DFT results

4H-SiC (P63mc) | MS1 | computed largest energy gap near the Fermi level: 2.663 eV | computed E$_{gap}$ (HOMO-LUMO): 2.663 eV [observed: band gap 3.2 eV (4H, 298 K)]
Cl6 Li2 Te1 (P$\bar{3}$1m), two-dimensional structure, 1L | rVV10 | conduction-band effective mass: 1.01 mₑ
O2 V1(110) slab (Cmcm), 14.0 Å thick film | PET-OMat-S (machine-learned potential) | surface formation energy: 1.26 J/m^2
Al1 In1 Sb2 (R3m), substitutional germanium impurity at the aluminum site (site 2 of 2), 1 of 8 replaced | DFT (LDA) (remark: doubtful) | net spin magnetization integrated over the cell: 0.252 μ_B | maximum site-projected spin moment: 0.047 μ_B
Mg2LaAu4Zn (R-3m), (10-10) surface, 3.9 Å film | DFT-HSE06 (remark: doubtful: it includes the strain energy of another functional's geometry) | surface formation energy: 0.96 J/m^2
Mo3S2Se3Te (Cm), sheet, 1 layer | rVV10 (remark: doubtful) | hole effective mass m$_{h}$* harmonically averaged over directions: 0.754 mₑ
C3 N3 Nb4 Ta2 (P$\bar{3}$m1), substitutional sulfur impurity at the nitrogen site (next to 6 Ta), 1 of 12 replaced | SevenNet-l3i5 (machine-learned potential) | energy of substitution: 1.48 eV
Hf1 Mg2 O4(100) slab (C2/m), 5.3 Å thick film | DFT (LDA) | computed electronic band gap: 4.03 eV
Au1 Bi1 Cs3 Rb2 Sb1 (R3m) | DFT-HSE06 | ΔH$_{f}$: -0.49 eV/atom
Cd1 Mg2 O4 Zn1(11$\bar{2}$0) slab (P3m1), 8.3 Å thick film | DFT-PBEsol | electron affinity χ: 4.13 eV
YZn3 (Pnma), (001) surface, 9.9 Å film | BEEF-vdW | electron work function: 3.47 eV
V11Fe (Immm), (001) surface, 18.6 Å film | r2SCAN+rVV10 | surface formation energy: 3.09 J/m^2
BaTiO3 (Amm2), Lu substituting for Ba, 1 in 8 | r2SCAN+SOC (remark: doubtful: it includes the strain energy of another functional's geometry) | energy of substitution: 0.44 eV
Ir1 Ru1 Sn1 Ti1 (I$\bar{4}$m2), neutral ruthenium-on-titanium antisite defect, pure-element reservoirs, 32-atom supercell | r2SCAN+SOC | ΔE$_{f}$: 2.76 eV
Au1 Ba1 Pd2 Sr3 (R3m) | DFT-PBEsol | volume: 30.0 Å³/atom
Bi1 Na1 Rb1 Tl1(11$\bar{2}$0) slab (R3m), 10.6 Å thick film | SCAN | valence band maximum below the vacuum level: 3.04 eV